GaInHgTe4 (space group Ama2, #40) / optB88-vdW / volume: 35.0 Å³ per atom
ZnAuP3 (space group C2/m, #12), [100] axis strained by +3%, remaining dimensions unchanged / SevenNet-0 (machine-learned potential) / energy relative to the unstrained cell: 4.846 meV/atom / uniaxial stress, positive in tension: 2.641 GPa